Ba2TiSnO6 [Fm-3m], K substituting for Ba, 1 in 8 by DFT (r2SCAN) => cell parameter a 8.115 Å, average bond length at the dopant site (12 nearest neighbors) 2.892 Å, atomic volume change ΔΩ/Ω0 -0.332 %
TiCrAlC [P-6m2] by DFT (r2SCAN) => cell parameter a 2.931 Å, c-axis length 13.18 Å, mass density 4.704 g/cc, avg. NN distance rNN 2.197 Å, minimum interatomic distance 1.974 Å
Mg2PN3 [Cmc21], Be substituting for Mg, 1 in 16 by hybrid DFT (HSE06) => cell parameter a 9.616 Å, length of lattice vector b 5.590 Å, c-axis length 4.719 Å, average bond length at the dopant site (4 nearest neighbors) 1.877 Å, atomic volume change ΔΩ/Ω0 -1.641 %
PdSnSe4 [P21/c] by DFT (PBEsol) => cell parameter a 6.385 Å, length of lattice vector b 6.331 Å, c-axis length 6.876 Å, mass density 6.464 g/cc, avg. NN distance rNN 2.530 Å, angle between the a and c axes of the conventional cell 91.00 °
In3AlSb4 [C2/m] by DFT (PBEsol) => cell parameter a 14.21 Å, length of lattice vector b 4.178 Å, c-axis length 7.189 Å, mass density 6.767 g/cc, avg. NN distance rNN 2.911 Å, angle between the a and c axes of the conventional cell 99.32 °
6H-Ba4Ta2O9 [P63/m], scandium-for-tantalum substitution, site fraction 1/4 by DFT (r2SCAN) => cell parameter a 6.105 Å, c-axis length 16.61 Å, average bond length at the dopant site (3 nearest neighbors) 2.028 Å, atomic volume change ΔΩ/Ω0 0.807 %
Ba3CaTe4 [P2/c] by DFT (r2SCAN) => cell parameter a 8.458 Å, length of lattice vector b 9.776 Å, c-axis length 8.450 Å
ZrTa2SiC4 [P3m1], hafnium-for-zirconium substitution, site fraction 1/4 by DFT (r2SCAN) => cell parameter a 3.361 Å, c-axis length 11.13 Å, average bond length at the dopant site (4 nearest neighbors) 2.140 Å, atomic volume change ΔΩ/Ω0 -0.239 %
Co6Al5Ge [Cmmm] by DFT (PBEsol) => cell parameter a 4.003 Å, length of lattice vector b 12.01 Å, c-axis length 5.642 Å, mass density 6.871 g/cc, avg. NN distance rNN 2.432 Å, minimum interatomic distance 2.422 Å
RbHS [R3m] by DFT (r2SCAN) => cell parameter a 5.213 Å, c-axis length 10.15 Å
VTiCN [R3m], P substituting for N (next to 6 Ti), 1 in 8 by DFT (r2SCAN) => cell parameter a 3.003 Å, c-axis length 29.43 Å, average bond length at the dopant site (6 nearest neighbors) 2.296 Å, atomic volume change ΔΩ/Ω0 3.795 %
tetradymite-type Sb2SeTe2, bismuth-for-antimony substitution, site fraction 1/14 by r2SCAN+D3(BJ) => cell parameter a 4.208 Å, c-axis length 30.57 Å, average bond length at the dopant site (6 nearest neighbors) 3.044 Å, atomic volume change ΔΩ/Ω0 0.531 %
MgZnSiO4 [Cm], boron-for-silicon substitution (site 1 of 2), site fraction 1/4 by DFT (r2SCAN) => cell parameter a 10.05 Å, length of lattice vector b 5.985 Å, c-axis length 7.113 Å, average bond length at the dopant site (4 nearest neighbors) 1.637 Å, atomic volume change ΔΩ/Ω0 -1.299 %
ScZr2Fe [P4mm] by DFT (r2SCAN) => cell parameter a 3.179 Å, c-axis length 7.749 Å
HfTiMo2N2 [Pm] by DFT (r2SCAN) => cell parameter a 4.788 Å, length of lattice vector b 3.000 Å, c-axis length 5.315 Å
LiSc2NbO6 [R3], tungsten-for-niobium substitution, site fraction 1/4 by hybrid DFT (HSE06) => cell parameter a 5.273 Å, c-axis length 14.36 Å, average bond length at the dopant site (6 nearest neighbors) 1.974 Å, atomic volume change ΔΩ/Ω0 -0.293 %
Ti2Co3Al3 [P4mm] by DFT (r2SCAN) => cell parameter a 3.768 Å, c-axis length 7.403 Å
MgPdF4 [Cmmm] by DFT (r2SCAN) => cell parameter a 6.520 Å, length of lattice vector b 6.712 Å, c-axis length 3.390 Å, mass density 4.627 g/cc, avg. NN distance rNN 1.986 Å, minimum interatomic distance 1.931 Å
Cu4Zn3 [I4/mmm], gallium-for-zinc substitution (next to 6 Cu and 8 Zn), site fraction 1/15 by DFT (r2SCAN) => cell parameter a 2.965 Å, c-axis length 19.77 Å, average bond length at the dopant site (14 nearest neighbors) 2.745 Å, atomic volume change ΔΩ/Ω0 0.387 %
Ba3Mg2 [P4/mmm] by DFT (r2SCAN) => cell parameter a 4.368 Å, c-axis length 24.64 Å, mass density 3.253 g/cc, avg. NN distance rNN 3.836 Å, minimum interatomic distance 3.758 Å
RuIr6Ga [P4/mmm], Ge substituting for Ga, 1 in 4 by DFT (r2SCAN) => cell parameter a 3.834 Å, c-axis length 7.686 Å, average bond length at the dopant site (12 nearest neighbors) 2.732 Å, atomic volume change ΔΩ/Ω0 0.071 %
beta-OsP4, sulfur-for-phosphorus substitution (site 4 of 6), site fraction 1/36 by DFT (r2SCAN) => cell parameter a 4.740 Å, length of lattice vector b 7.164 Å, c-axis length 7.608 Å, average bond length at the dopant site (4 nearest neighbors) 2.364 Å, atomic volume change ΔΩ/Ω0 0.334 %
Mg3Pd3In [R-3m] by DFT (r2SCAN) => cell parameter a 8.956 Å, c-axis length 5.488 Å
MgZn6S7 [R3m] by DFT (r2SCAN) => cell parameter a 3.834 Å, c-axis length 66.00 Å